Simulation summary

## CuMn$_{2}$(PO$_{4}$)$_{3}$ [#2]
r²SCAN+U results
remark: the magnetic order is undecided
total magnetic moment per atom: 0.33 μ_B/atom

## ScAl3N4 [Cm]
DFT-r2SCAN results
total magnetic moment per atom: 0.00 μ_B/atom

## Ca$_{2}$Pd$_{3}$Si$_{5}$ [#72]
DFT-r2SCAN results
formation energy per atom: -0.68 eV per atom

## Tm$_{2}$Mn$_{12}$InSn$_{11}$(0001) surface [#187]
DFT-r2SCAN results
surface formation energy: 0.87 J m-2

## LaV3O9 [C2221]
DD-RSH-CAM with spin-orbit coupling results
theoretical DD-RSH-CAM direct–fundamental gap difference E$_{g}$,dir − E$_{g}$: 0.15 eV

## K$_{2}$BeS$_{2}$ [#72]
r²SCAN+rVV10 results
formation energy per atom: -1.35 eV per atom

## stannite-type Cu$_{2}$HgSiTe$_{4}$(103) surface
r²SCAN+rVV10 results
surface formation energy: 0.53 J m-2

## Fe2Co5Si [P4/mmm]
DFT-r2SCAN results
formation energy per atom: -0.23 eV per atom

## HfVI$_{6}$ [#162]
r²SCAN+D4 results
site magnetic moment (max.): 2.53 μB
J$_{s}$: 0.00 T
energetic preference for ferromagnetism over the lowest-lying alternative ordering: -32.2 meV per magnetic atom

## Ti3IrN [Imma]
DFT-r2SCAN results
crystal density: 8.56 g/cc
E$_{hull}$ (compound itself excluded from the hull): -41 meV atom⁻¹
cohesive energy (E$_{coh}$): 6.50 eV per atom
total density of states (TDOS) at E$_{F}$: 0.34 per eV per atom

## V2FeSi [Ama2]
DFT-r2SCAN results
incompressibility: 176 GPa

## Ti$_{2}$Pd$_{2}$Cu(010) surface [#63]
DFT-r2SCAN results
surface formation energy: 1.65 J m-2